Computed values

BN (boron nitride) (F-43m), N-on-B antisite defect (N_B), charge +1, spin 1/2, about C3v symmetry, nucleus: B with 4 N at 1.55 to 1.57 Å, 3.79 Å from the atom with the most spin, mean of 3 alike by HSE06 hybrid DFT (remark: in a test radical the isotropic part was over 25% off the all-electron value) → isotropic ¹¹B hyperfine coupling constant 3.47 MHz, dipolar hyperfine coupling T of ¹¹B (A∥ = a_iso + 2T) 0.71 MHz
thermal ALD of Ni2Si on Ni-terminated δ-Ni2Si(100) (axes b < a < c) from Ni(Me-amd)2, then SiH2I2, doses: 10 Pa for 2 s then 100 Pa for 10 s, with 5 s purges, Me-amd: N,N'-dimethylacetamidinate by a mean-field microkinetic model on r2SCAN+rVV10//rev-vdW-DF2 (worse than guessing on published processes) (remark: this model missed its lab check; growth from the precursor alone may be false; the precursor already loosens a ligand as it lands; the model has no sink for the precursor's carbon, so any that stays limits growth; some by-products' volatility is assumed; saturation is unsure, as dense layers rebuild the surface; unlimited, CVD-like growth from an endless supply of gas, off the film's composition) → net growth per cycle (GPC) of Ni at 100 °C 53 atoms/nm², net growth per cycle (GPC) of Si at 100 °C 110 atoms/nm²
gas-phase ion-pair formation e⁻ + YCl2(NHtBu) → YCl2⁻ + NHtBu⁺ (rearranged) + e⁻ by r2SCAN-D4//ωB97X-D3(BJ) (remark: not checked against measurements) → 0 K thermochemical limit for the reaction 7.79 eV
Mo (molybdenum) (Im-3m), random substitution of molybdenum by arsenic, 3.0 per 100 lattice sites by LDA on PBEsol geometries → density of states at the Fermi level 0.59 states/(eV atom)